Calculated properties

tetragonal CuAlS2 (110) with a rhombohedral GeTe (11-20) overlayer | r2SCAN+rVV10 | ideal work of separation (W_sep) 0.429 J m⁻² | minimum distance across the interface d_min 2.48 Å | interface dipole Δ -0.626 eV
Pnma ZrGe(110) on Cmcm InI(111) | r2SCAN+rVV10 (remark: this method failed a lab check: work of separation) | ideal work of separation (W_sep) 1.04 J m⁻²
cubic Y2Ti2O7 (100) with a bcc Nb (100) overlayer | r2SCAN+rVV10 (remark: this method failed a lab check: work of separation) | ideal work of separation (W_sep) 1.77 J m⁻²
hexagonal Sc5Si3 (0001) with a fcc Pt (110) overlayer, fit 2 | r2SCAN+rVV10 | ideal work of separation (W_sep) 5.84 J m⁻² | minimum distance across the interface d_min 2.34 Å | ΔΦ (film relative to the substrate) 2.99 eV
cubic CdTe (110) with a cubic Ir (110) overlayer | r2SCAN+rVV10 | minimum distance across the interface d_min 2.64 Å | interface dipole Δ 0.931 eV
tetragonal AgAuF4 (100) with a fcc Cu (100) overlayer | r2SCAN+rVV10 (remark: this method failed a lab check: work of separation) | ideal work of separation (W_sep) 2.25 J m⁻²
interface of AlAsP (62.5% P) with AlAsP (43.75% P) on a (001) GaAs substrate | HSE06+SOC | conduction band offset ΔEc (positive if lower in the first layer) 0.0716 eV | valence band offset ΔEv (positive if lower in the second layer) -0.0533 eV | theoretical bandgap of the first layer 1.90 eV | theoretical bandgap of the second layer 1.91 eV
cubic C (100)/rock-salt KI (100) heterojunction | r2SCAN+rVV10 with HSE06 band edges | valence band offset ΔEv (positive if lower in the substrate) -0.0328 eV | conduction band offset ΔEc (positive if lower in the substrate) 0.561 eV
zircon-type ScAsO4 (I4_1/amd) | r2SCAN | compression modulus 162 GPa
cubic Si (110) with an antiperovskite Sr3BiN (110) overlayer | r2SCAN+rVV10 | ideal work of separation (W_sep) 1.18 J m⁻² | minimum distance across the interface d_min 2.63 Å | interface dipole Δ -2.92 eV
monoclinic VHf5C3 (C2/m) | r2SCAN | compression modulus 181 GPa
Pt (111) on top of monoclinic tungsten trioxide-structured WO3 (−101) | r2SCAN+rVV10 | equilibrium interfacial distance d0 2.01 Å
cubic C (110) with a spinel MgSc2S4 (110) overlayer, fit 2 | r2SCAN+rVV10 | minimum distance across the interface d_min 1.85 Å
Fm-3m SrTe(100) on Fm-3m CrN(100) | r2SCAN+rVV10 with HSE06 band edges | valence band offset ΔEv (positive if lower in the substrate) -0.0679 eV | conduction band offset ΔEc (positive if lower in the substrate) 0.511 eV
In(101) on Sc2Si2O7(110) (thortveitite structure) | r2SCAN+rVV10 (remark: this method failed a lab check: a work of adhesion's change between two substrates) | separation work 0.400 J m⁻² | metal–substrate work of adhesion Wa (not exceeding 2σ_metal) 0.400 J m⁻² | θc 103 deg
cubic HfPdSn (110) with a hexagonal NbSe2 (0001) overlayer | r2SCAN+rVV10 | minimum distance across the interface d_min 2.48 Å | interface dipole Δ 1.56 eV
rhombohedral RbIO3 (11-20) with a cubic RhSi (110) overlayer | r2SCAN+rVV10 (remark: this method failed a lab check: work of separation) | ideal work of separation (W_sep) 0.861 J m⁻²
cubic BaF2 (110) covered by fcc Cu (111), fit 3 | r2SCAN+rVV10 with HSE06 band edges (remark: this method failed a lab check: a barrier's change between two metals on one substrate) | φBn 3.64 eV | φBp 5.19 eV
chalcopyrite MgGeP2 (001) with a tetragonal TmOI (001) overlayer | r2SCAN+rVV10 | ideal work of separation (W_sep) 0.226 J m⁻² | minimum distance across the interface d_min 3.48 Å | interface dipole Δ -0.222 eV
Ga2AsP (001) covered by Sb | r2SCAN | interface energy per unit area 0.683 J m⁻²
Pnma Ni2Si(101) on P-3m1 CaZn2As2(0001) | r2SCAN+rVV10 | minimum distance across the interface d_min 2.34 Å | interface dipole Δ 0.837 eV
pyrochlore La2Zr2O7 (110) with a monoclinic SrBi2O4 (100) overlayer | r2SCAN+rVV10 | ideal work of separation (W_sep) 0.482 J m⁻² | minimum distance across the interface d_min 2.26 Å | interface dipole Δ -0.601 eV
R-3 MnTiO3(10-14) on R-3 BaSnF6(01-12) | r2SCAN+rVV10 with HSE06 band edges | valence band offset ΔEv (positive if lower in the substrate) 4.05 eV | conduction band offset ΔEc (positive if lower in the substrate) -0.350 eV
trigonal Pr2O2S (0001)/cubic LiCl (100) heterojunction, fit 2 | r2SCAN+rVV10 with HSE06 band edges (remark: 4f levels left out) | valence band offset ΔEv (positive if lower in the substrate) 1.36 eV | conduction band offset ΔEc (positive if lower in the substrate) -2.66 eV